DFT results

crystal & symmetry & case & method & result \\
\hline
Cd2B & P-3m1 & on the lattice of Mg2B & DFT-r2SCAN & near-Fermi-level density of states (DOS, window half-width ≈ 0.2 eV) 0.291 states/eV per atom \\
TeSe2 & Cmmm & - & r2SCAN+D3(BJ) & near-Fermi-level density of states (DOS, window half-width ≈ 0.2 eV) 0.611 states/eV per atom; mean Fermi velocity ⟨v_F⟩ 4.170 10⁵ m/s; energy relative to the C2 phase 98.88 meV/atom \\